Computed values

r2SCAN0 run on BaNiF4 (Cmc21) finished: calculated band gap = 8.2 eV
optB88-vdW run on monoclinic KB3O5 (potassium triborate) (P21/c, no. 14) finished: calculated band gap = 5.3 eV